HISS run on Cs2BaSn2S4 in C2/m, #12, (010)-oriented surface, film thickness 4.1 Å finished: conduction band minimum below the vacuum level = 2.4 eV
DFT (r2SCAN) run on Ga5As3Te3 in Pmm2, neutral Ga vacancy (next to 3 As and 1 Te), 66-atom cell finished: average nearest-neighbor outward relaxation at the defect site = -0.272 Å, largest displacement magnitude among host-lattice atoms = 0.609 Å
hybrid DFT (HSE06) run on Bi3SbGa2Te9 in Cm, sheet, 2 layers (remark: doubtful) finished: conduction band minimum below the vacuum level = 4.5 eV
DFT-PBEsol run on ordered CdS0.875Se0.125 in P3m1, #156, Se_S[0] defect (site 1 of 7), 48-atom cell, μ_i = μ_i(pure element) finished: energy of formation = 0.2 eV
SevenNet-l3i5 (machine-learned potential) run on MoAl in Fd-3m, (110) surface, 4.4 Å film finished: surface energy γ = 1.8 J/m2
DFT-PBEsol run on Ra2TeH2 in I4/mmm, (101) surface, 12.7 Å film finished: surface energy γ = 0.5 J/m2
DFT-PBEsol run on Ba2HoTaO6 in Fm-3m, #225, (110)-oriented surface, film thickness 11.9 Å (remark: doubtful: the run may have ended in a false, metastable or unconverged electronic or spin state) finished: largest atomic spin magnetic moment = 3.870 μ_B
DFT (r2SCAN) run on SrMg2In9 in P4/mmm, #123 finished: N(E) within ~0.4 eV of E_F = 0.423 states/eV per atom
hybrid DFT (HSE06) run on Rh2Pt3 in I4/mmm, #139 finished: theoretical band-gap energy = 0.0 eV
DFT (r2SCAN) run on Hg3STe2 in I-4m2, #119 finished: ΔE_f = -0.2 eV/atom
r2SCAN+rVV10 run on Ni2CuSb in Fm-3m, (110) surface, 6.3 Å film finished: N(E) within ~0.2 eV of E_F = 0.572 states/eV per atom
DFT (r2SCAN) run on Cs3PtH5 in P4/mbm, #127, Li_Pt defect, 1 out of 4 finished: cell spin magnetic moment = 1 μ_B, largest atomic spin magnetic moment = 0.110 μ_B
r2SCAN+D3(BJ)-ATM run on Sc2InS4 in I41/amd, #141, v_In[0] defect, supercell size: 28 atoms finished: N(E) within ~0.4 eV of E_F = 0.182 states/eV per atom
HISS run on AlCl3, Zn_Al defect in a sheet, 1 out of 8 finished: IP = 8.9 eV
hybrid DFT (HSE06) run on Mg2GaAl3O8 in R3m, #160, Mg_Al[0] defect, 56-atom cell, μ_i = μ_i(pure element) (remark: doubtful: it includes the strain energy of another functional's geometry) finished: energy of formation = 4.4 eV
DFT (r2SCAN) run on CaIrGaAl in R3m, #160 finished: theoretical band-gap energy = 0.0 eV
optB86b-vdW run on InRhBr6 in C2, #5, freestanding sheet, number of layers: 1 finished: conduction band minimum below the vacuum level = 4.8 eV
r2SCAN+SOC run on TaRh2Al in P4/mmm, #123, (110)-oriented surface, film thickness 10.2 Å finished: N(E) within ~0.2 eV of E_F = 0.649 states/eV per atom
DFT (r2SCAN) run on Ge3N4 in I41/amd, #141, B_Ge defect (4-fold site), 1 out of 12 finished: substitution energy = 2.2 eV
DFT-PBEsol run on IrCoGa2 in P4/mmm, #123, Rh_Co defect, 1 out of 8 finished: unit-cell parameter a = 2.956 Å, unit cell dimension c = 5.845 Å, mean dopant–neighbour distance over the 8 closest atoms = 2.538 Å, relative change in volume per atom = 1.054 %
hybrid DFT (HSE06) run on ZrAuCu, (100) slab, thickness of about 8 Å, with substitution of the outermost Au by Ag finished: N(E) within ~0.2 eV of E_F = 0.403 states/eV per atom
PET-OMat-S (machine-learned potential) run on ordered CdSe0.8Te0.2 in I-4, #82, (100)-oriented surface, film thickness 9.7 Å finished: surface energy γ = 0.5 J/m2
BEEF-vdW run on YTe2, (100) slab, with a thickness of about 11 Å finished: work function φ = 5.3 eV
hybrid DFT (HSE06) run on Fe2CrO5 in C2/c, #15 (remark: doubtful: the cells may be in different spin or electronic states, so their differences needn't come from the stated change) finished: largest atomic spin magnetic moment = 2.409 μ_B